DFT results

| Compound | Symmetry | System | Method | Remark | Result |
|---|---|---|---|---|---|
| VTa5 | No. 65 | - | DFT (r2SCAN) | - | ρ 15.26 g/cm³; average nearest-neighbor distance ⟨dNN⟩ 2.778 angstrom; a 4.623 angstrom; unit cell dimension b 13.77 angstrom; lattice parameter c 3.266 angstrom; average of the 8 shortest interatomic distances from the V site 2.781 angstrom |
| K5ClI4 | No. 71 | - | RS-DDH | - | theoretical minimum direct band gap 6.389 eV |
| Cd2Ir | No. 225 | - | N12 | without LO-TO splitting | ω_max(Γ) 146 cm-1 |
| BiSb3STe5 | No. 6 | +2.4% [001] uniaxial strain, lateral dimensions fixed | HSE06+D3(BJ) | - | theoretical energy gap 0.66 eV |
| Cd4MgS2Se3 | No. 160 | at the lattice parameters of MgZn4S2Se3 | DFT (PBEsol) | doubtful | ⟨ε∞⟩ 6.649; orientationally averaged refractive index in the long-wavelength limit 2.579 |
| ZnCuAgSiTe4 | No. 82 | - | r2SCAN+D4 | - | ΔHf -0.20 eV/atom |
| Al3CuSc2 | No. 166 | - | DFT (PBEsol) | - | density of states N(E) averaged over approximately EF ± 0.2 eV 0.785 states/eV per atom; GH 68.33 GPa; Young's modulus (Voigt–Reuss–Hill average) 166.7 GPa; C11 194.6 GPa; C12 53.14 GPa; C13 48.49 GPa |
| BaMgAg2Zn | Imm2 | - | DFT (r2SCAN) | - | ΔHf -0.18 eV/atom |